Computed values

We ran MS2 on the (010) surface of RuNiGe2 (Pmn21) (11.2 Å film) (remark: doubtful: it includes the strain energy of another functional's geometry) and found that its surface energy γ is 2.60 J/m^2. When the (110) surface of Ti2MnCo (P4/mmm) (8.4 Å film) is calculated with GGA-PBE, the mean nearest-neighbor separation is 2.501 angstrom, the extent of the slab's atomic coordinates along the surface normal is 6.399 angstrom and the closest atom–atom distance is 2.412 angstrom. When ZrSnS2Se2 (P2/m) is calculated with PBE+D3(BJ) (remark: doubtful), the density of states N(E) averaged over approximately E_F ± 0.2 eV is 0.150 states/eV per atom. When the (11-20) ScTlSe2 surface (R-3m) (7.8 Å film) is calculated with DFT-LDA, the conduction band minimum below the vacuum level is 3.80 eV. We ran DFT-LDA on Sb2ScFeO6 (R3m) (remark: not the ground state) and found that its enthalpy of formation is -1.95 eV atom⁻¹. We ran revPBE on the (1 1 0) face-centered cubic titanium surface (14.3 Å film) (remark: doubtful: it includes the strain energy of another functional's geometry) and found that its surface energy γ is 1.76 J/m^2. As measured, Ti (phase not stated) has a mean surface energy of 1.69 J/m² (solid-vapor, at the melting point). We ran DFT-LDA on a neutral Mo vacancy (V_Mo) in TaMoSe4 (P-6m2) (24-atom cell) and found that its density of states N(E) averaged over approximately E_F ± 0.4 eV is 0.715 states/eV per atom. We ran PET-OMAD-S (machine-learned potential) on the (0 0 1) TiGeSi surface (C2/c) (8.7 Å film) and found that its surface energy γ is 1.79 J/m^2. When a Nb atom occupying a Ti lattice site (Nb_Ti) in baddeleyite-type titanium dioxide (25% Nb) is calculated with GGA-PBE, the cell parameter a is 4.914 angstrom, the unit-cell parameter b is 4.954 angstrom, the c-axis lattice parameter is 5.129 angstrom, the average nearest-neighbor distance at the 7-coordinate dopant site is 2.061 angstrom and the atomic volume change ΔΩ/Ω_0 is 2.525 %. We ran revPBE+D3 on a neutral N vacancy (V_N) (next to 2 Al, 1 Ga and 1 In) in In2GaAl3N6 (Cm) (36-atom cell) (remark: doubtful) and found that its net spin magnetisation per cell is 0.000 μ_B and its largest on-site spin moment is 0.000 μ_B. We ran DFT-LDA on Zr3NbN4 (I4/mmm) and found that its density of states N(E) averaged over approximately E_F ± 0.4 eV is 0.404 states/eV per atom. We ran PBE+D3(BJ) on a neutral In vacancy (V_In) in InGa3Se4 (P21/m) (32-atom cell) (remark: doubtful: the moment doesn't fit the electron count, so bands are partly filled on this k-mesh) and found that its net spin magnetisation per cell is 0.565 μ_B and its largest on-site spin moment is 0.116 μ_B.